Simulation summary

With DD-PBE0 on HSE06 geometries, we obtain for a Ru atom occupying an Al lattice site in AlN (charge -1, spin 1, about C3v symmetry, nucleus: Al with 4 N at 1.88 to 1.90 Å, 5.41 Å from the atom with the most spin, mean of 3 alike) (remark: the ground state is unsure; the isotropic part lacks core polarization) an isotropic ²⁷Al hyperfine coupling a of 0.96 MHz and an axial ²⁷Al hyperfine coupling b (A∥ = a + 2b) of 0.15 MHz.
With HSE06 hybrid DFT, we obtain for the Cl–Hf complex (Cl(O)–Hf(Al)) in alpha-Al2O3 (R-3c) (charge +1, spin 1/2, about C1 symmetry, nucleus: Al with 6 O at 1.84 to 2.00 Å, 3.48 Å from the atom with the most spin) (remark: the isotropic part lacks core polarization) an isotropic ²⁷Al hyperfine coupling a of 25.5 MHz and an axial ²⁷Al hyperfine coupling b (A∥ = a + 2b) of 1.50 MHz.